Calculated properties

Calculations on the (3 3 1) GeHf₃Si₅ surface [Cmcm] with r2SCAN yield a surface energy of 1.53 J/m².
Calculations on MgZrNi4 [F-43m] with r2SCAN yield a density of 7.39 g/cm³, an energy above competing phases of -36 meV/atom, a cohesive energy of 4.72 eV/atom and a states at Fermi level of 0.49 per eV per atom.
Calculations on AgAl₁₇O₃₂Zn₆ [P4̄m2] with r2SCAN yield a shear modulus of 99 GPa and a Young's modulus of 255 GPa.
Calculations on NO₂TaTi₂ [Amm2] with r2SCAN yield a theoretical band gap of 0.00 eV.
With r2SCAN, we obtain for Ta3W2Ni4 [I4/mmm] a net magnetic moment of 0.00 μB per atom.
With r2SCAN, we obtain for the (01-1) surface of Na3SbO [P1] a surface energy of 0.29 J/m².
Calculations on SrSi4O9 [Ima2] with r2SCAN yield a net magnetic moment of 0.00 μB per atom.
With r2SCAN+rVV10, we obtain for CsHf₈N₁₀ [P2₁/m] a theoretical band gap of 0.00 eV.
Calculations on PtS₄Sn [P3̄m1] with r2SCAN+rVV10 yield a net magnetic moment of 0.00 μB per atom.
With r2SCAN+U, we obtain for the (10-1) surface of Ca2Ti5O9 [P-1] (on: cation) an adsorption energy of CO on a metal or metalloid ion of -1.44 eV, an adsorption energy of H2O on a metal or metalloid ion of -0.81 eV and an adsorption energy of CO on a metal or metalloid ion less that of H2O of -0.64 eV.
Calculations on AsAuO₆Te [C2] with r2SCAN yield a formation energy of -0.82 eV per atom.
Calculations on CsNdTe₂ [Fd3̄m] with vdW-DF-cx (remark: 4f moments left out) yield a net magnetic moment of 0.00 μB per atom.
Calculations on the (0 0 1) Cd₂HgRb₂Te₄ surface [I222] with r2SCAN+rVV10 yield a surface energy of 0.30 J/m².
Calculations on the (0 0 1) CdCu₂Se₃SiTe surface [Cm] with r2SCAN yield a surface energy of 0.29 J/m².
Calculations on Cd₈Cu₁₆MoSe₈Sn₇Te₂₄ [Cm] with r2SCAN+rVV10 yield a shear modulus of 20 GPa and a Young's modulus of 54 GPa.
Calculations on the (1 1 1) HfO₄Sn surface [P2/c] with r2SCAN yield an ionization potential of 7.20 eV.
Calculations on the (1 2 0) Cu₁₅Nb₄S₂₀Ta surface [P4̄] with r2SCAN (remark: may be polar) yield a surface energy of 0.55 J/m².
With r2SCAN, we obtain for the (1 0 0) CuGe₂Ni₅ surface [I4/mmm] (spin polarisation off) a surface energy of 1.93 J/m².
With r2SCAN+rVV10, we obtain for C₄GeSi₃ [P6₃mc] a bulk modulus of 221 GPa.
With r2SCAN, we obtain for AuK₃O₂ [Ibam] a volume of 20.4 Å³ per atom.
Calculations on F₂Ge₃Se₅ [P2₁] with optB86b-vdW yield a formation energy of -0.76 eV per atom.
With r2SCAN, we obtain for B₃GaHfTa [Cmcm] a net magnetic moment of 0.00 μB per atom.
Calculations on KN₃Zr₂ [I4/mmm] with PBEsol yield a shear modulus of 56 GPa and a Young's modulus of 149 GPa.
Calculations on Be₂SeTe [P4₁2₁2] with HSE06 yield a theoretical band gap of 3.05 eV.
Calculations on monoclinic LaO₄Ta [P2₁/c] with DD-r2SCANH with spin-orbit coupling yield an excess of the least direct gap over the band gap by DD-r2SCANH of 0.09 eV.
With r2SCAN, we obtain for Ac₄O₅Te [P3̄m1] a density of 8.62 g/cm³, an energy above competing phases of 74 meV/atom and a cohesive energy of 6.43 eV/atom.
Calculations on O₇Pr₂Ti₂ [Fd3̄m] with r2SCAN (remark: 4f levels left out) yield a theoretical band gap of 3.27 eV.
Calculations on AlCu₄Pd₄ [I4/mmm] with r2SCAN yield a volume of 13.3 Å³ per atom.
Calculations on RuIr [P-6m2] with r2SCAN yield a bulk modulus of 361 GPa.
Calculations on CaAu [Pnma] with r2SCAN yield a density of 7.84 g/cm³, an energy above competing phases of -45 meV/atom, a cohesive energy of 3.60 eV/atom and a states at Fermi level of 0.48 per eV per atom.
With r2SCAN, we obtain for Ag₆BiF₃₆V₅ [C2/m] (spin polarisation off) a volume of 15.6 Å³ per atom.
Calculations on a Cu-for-Zn substitution (CuZn) in AsInSe₄Zn₄ [R3m] with a hydrogen-like model (on r2SCAN+rVV10's band mass) (remark: a hydrogen-like estimate) yield a Cu's acceptor level above the valence-band top of 0.06 eV and a defect's deepest level, from the nearer band edge of 0.06 eV.